Simulation summary

* amorphous InGaZnO₄ quenched at 3 K/ps, In atom (bonded to 5 O and 1 H; to 6 O without the defect; 2.04 Å from the defect) at an O vacancy holding two H (charge +2; as one H on metal and a hydroxyl; the missing O was bonded to 2 In and 1 Ga; nearest metals Ga at 1.9 Å, In at 2.0 Å, In at 2.3 Å, Ga at 3.3 Å and Zn at 3.6 Å): r2SCAN (remark: such values missed their lab check, which had only other elements; a learned potential made the glass; the sign means little, as η is near 1) ¹¹⁵In quadrupolar coupling constant C_Q -156 MHz, EFG asymmetry parameter η 0.99